BLYP gives Ti₃Co₂PdSi₃ (No. 38) an energy of formation of -0.62 eV/atom.
PET-OMAD-S (machine-learned potential) predicts that Cu₂B₂S₃Se (No. 1) has an energy of formation of -0.35 eV/atom.
r2SCAN+rVV10 gives Ba2Pb2As2O (I4/mmm) (remark: doubtful: it includes the strain energy of another functional's geometry) an energy of formation of -1.11 eV/atom.
GGA-PBEsol gives Si₅GeN₈ (No. 9) an energy of formation of -1.09 eV/atom.